DFT results

MoWS2Se2 [Cm] by BEEF-vdW => MoSSe–WSSe mixing energy (Cm endmembers as reference) -2.38 meV per atom